Simulation summary

DFT (r2SCAN) run on Au at the fcc Cu Σ5 (210)[001] symmetric tilt GB, segregation site: most compressed Cu, boundary area per solute atom = 0.86 nm² (remark: this method missed its lab check) finished: E_seg vs. substitutional solute in bulk Cu (E_seg < 0: segregation favored) = 0.00 eV
DFT (r2SCAN) run on interfacial Zn in the Cu(111)/Ti-TiN(111) coincidence interface (Ti-terminated TiN), most compressed Cu site, solute density 1/0.66 nm⁻², coincidence cell 4:3, twist 30°, ε(TiN) = -2.4%, -2.4% (remark: not checked against measurements; an idealized interface, with no sites tried inside the TiN) finished: E_seg vs. substitutional solute in bulk Cu (E_seg < 0: segregation favored) = 0.00 eV
RPBE run on Ta at the Cu(111)/Ru(0001) coincidence interface, one impurity atom per 0.72 nm², near-coincidence match of 13:12 surface cells, in-plane rotation 16.1°, misfit accommodated by straining the ruthenium -2.7% and -2.7% (remark: not checked against measurements; an idealized interface, with no sites tried inside the Ru) finished: minimum segregation energy over all sites, relative to a substitutional site in bulk Cu (negative if bound) = -1.30 eV
DFT (r2SCAN) run on manganese at the coincidence-lattice interface of copper (111) with the tantalum-terminated (0001) face of WC-type TaN, substitutional solute on the Cu sublattice at 1.1 Å from the interfacial plane, 0.66 nm² per solute, 4:3 supercell matching, rotation 30°, in-plane strain in TaN of -0.6% and -0.6% (remark: not checked against measurements; an idealized interface, with no sites tried inside the TaN) finished: E_seg vs. substitutional solute in bulk Cu (E_seg < 0: segregation favored) = 0.09 eV
DFT (r2SCAN) run on zinc at the coincidence-lattice interface of copper (111) with the (0001) face of β-phase Si3N4, minimum-energy interstitial site, 1 solute atom/0.50 nm², supercell matching 9:1 surface cells, rotation θ = 0°, ε(Si3N4) = -0.3%, -0.3% (remark: not checked against measurements; an idealized interface, with no sites tried inside the Si3N4) finished: E_seg vs. substitutional solute in bulk Cu (E_seg < 0: segregation favored) = 0.70 eV